Within HISS, the (001) monoclinic TiVO₄ surface (space group P2₁/m) (film 17.9 angstroms in thickness) is found to have an electron affinity χ of 3.46 eV.
The (001) surface of MgH2OCl2 (space group Pnma) (16.9 Å film) was studied in r2SCAN, where its electron affinity χ equals 3.25 eV.
the (100) orthorhombic LuInO₃ surface (space group Pnma) (film 11.4 angstroms in thickness) was studied in HSE06, where its electron affinity χ equals 3.55 eV.
Within r2SCAN, a (001) film of CuBiO3 (about 13 Å thick (on the ordered crystal's own axes), with P for the outermost Bi) is found to have an electron affinity χ of 6.63 eV.
the (010) monoclinic Ga₄N₃As surface (space group Cm) (film 5.0 angstroms in thickness) was studied in r2SCAN, where its electron affinity χ equals 4.28 eV.
Within r²SCAN+D4, the (101) surface of BaIn2Te4 (space group P4/nbm) (13.6 Å film) is found to have an electron affinity χ of 4.09 eV.
the (100) tetragonal Cd₅STe₄ surface (space group I4̄m2) (film 9.0 angstroms in thickness) was studied in HLE16, where its electron affinity χ equals 4.64 eV.
the (100) orthorhombic BaSrCdAs₂ surface (space group Cmc2₁) (film 9.0 angstroms in thickness) was studied in HSE06, where its electron affinity χ equals 2.80 eV.
Within r2SCAN, the (100) monoclinic SnGe₂ surface (space group C2/m) (slab thickness 12.6 Å, H-passivated) is found to have an electron affinity χ of 4.00 eV.
Within r²SCAN+D3(BJ), an isolated sheet of monoclinic ZrSn₃Se₈ (space group P2/m) (thickness 1 layer) is found to have an electron affinity χ of 5.80 eV.
Within PBEsol, the (100) surface of KLiCrO4 (space group I-4) (11.0 Å film) is found to have an electron affinity χ of 3.07 eV.
The (100) surface of HgSe (space group Pmmn) (6.5 Å film) was studied in LDA, where its electron affinity χ equals 4.94 eV.
Within r2SCAN, the (100) orthorhombic lanthanum yttriate surface (space group Pnma) (film 6.0 angstroms in thickness) is found to have an electron affinity χ of 1.91 eV.
the (010) monoclinic CdHgSe₂ surface (space group Cm) (film 4.3 angstroms in thickness) was studied in HSE06, where its electron affinity χ equals 3.78 eV.
Within HSE03, the (010) surface of NaGaO2 (space group Pna21) (10.8 Å film) is found to have an electron affinity χ of 2.86 eV.
In the lab, SiO2 (amorphous) shows an electron affinity of 0.9 eV (300 K, approximate). the (0001) α-quartz silicon dioxide surface (film 7.3 angstroms in thickness) was studied in r2SCAN, where its electron affinity χ equals 4.45 eV.
An isolated sheet of trigonal Y₂CI₂ (space group P3̄m1) (thickness 1 layer) was studied in r²SCAN+rVV10, where its electron affinity χ equals 4.53 eV.
Within HSE06, the (11-20) surface of YInSnBr6 (space group P312) (14.8 Å film) is found to have an electron affinity χ of 2.92 eV.
Within HSEsol+SOC, a sheet of Hf2ZrS3Se3 (space group P31m) (2 layers) (remark: doubtful) is found to have an electron affinity χ of 5.05 eV.
the (100) tetragonal MgZnO₂ surface (space group P4̄m2) (film 4.9 angstroms in thickness) was studied in r²SCAN+D3(BJ)-ATM, where its electron affinity χ equals 3.24 eV.
Within r2SCAN, the (112̄0) hexagonal SrAuP surface (space group P6̄m2) (film 4.3 angstroms in thickness) is found to have an electron affinity χ of 2.66 eV.
the (100) orthorhombic In₅P₂AsSb₂ surface (space group Imm2) (film 6.5 angstroms in thickness) was studied in LDA, where its electron affinity χ equals 4.64 eV.
Within mTASK, an isolated sheet of niobium oxydibromide is found to have an electron affinity χ of 4.29 eV.
The (100) surface of Al5P3Sb2 (space group Imm2) (6.1 Å film) was studied in HSE06, where its electron affinity χ equals 4.92 eV.
Br at the Se position (Br_Se) in a sheet of Mo₂S₂SeTe (1 out of 6) was studied in HSE06 (remark: doubtful), where its electron affinity χ equals 3.64 eV.
Within PBEsol, the (100) tetragonal zirconium titanate surface (space group P4̄2₁m) (film 7.1 angstroms in thickness) is found to have an electron affinity χ of 4.84 eV.
Within HSE06+D3, an isolated sheet of rhombohedral Na₂HfI₆ (space group R3̄) (3 layers thick) is found to have an electron affinity χ of 3.79 eV.
Within HISS, the (001) monoclinic TiSnS₄ surface (space group P2₁/c) (film 12.2 angstroms in thickness) is found to have an electron affinity χ of 5.31 eV.
A neutral S monovacancy (V_S) (next to 3 Al and 1 Ga) in a sheet of GaAlS₃ (20-atom simulation cell) was studied in r²SCAN+D3(BJ) (remark: doubtful), where its electron affinity χ equals 3.78 eV.
Within PBEsol, the (112̄0) rhombohedral zinc carbodiimide surface (space group R3̄m) (film 9.7 angstroms in thickness) is found to have an electron affinity χ of 3.65 eV.
A (010)-oriented film of calcium zirconium oxide (approximately 10 Å thick, indexed in the ordered unit cell, with Mg on the outermost Ca sites) was studied in HISS, where its electron affinity χ equals 1.86 eV.
Within PBEsol+U, the (010) surface of ZnTiO3 (space group Cmc21) (20.5 Å film) is found to have an electron affinity χ of 3.28 eV.